At the r2SCAN ΔSCF on HSE06 geometries level, an O atom (bonded to 1 H at 0.99 Å, 1 Zn at 2.01 Å and 1 In at 2.10 Å; bonded to the added H; 5.0 Å into the amorphous InGaZn4O7 from the interface) at Hf on Zn's site with added H (charge +3; 3.5 Å into the amorphous InGaZn4O7 from the interface) in a stack of a-HfO2/a-InGaZn4O7 stack (remark: atoms' shifts narrowly missed their lab check; one small model of the interface; includes a wider rearrangement of the stack) shows a ΔE_B(O 1s) relative to the same atom in the defect-free system of 1.49 eV. According to rev-vdW-DF2, HCHO on Ru(0001) + 3.1 Me-amd/nm² precoverage (1.59 nm² cell, Me-amd: N,N'-dimethylacetamidinate) has an adsorbate net charge from Bader charge analysis of -0.65 e, an adsorption-induced work function change of 0.02 eV and a highest harmonic vibrational frequency of the adsorbate of 2542 cm⁻¹.